With RS-DDH, we obtain for CrAlF6 (R-3) a calculated electronic band gap of 8.29 eV.
With HSEsol, we obtain for AuNi5 (C2/m) (at 16 GPa) a calculated electronic band gap of 0.00 eV.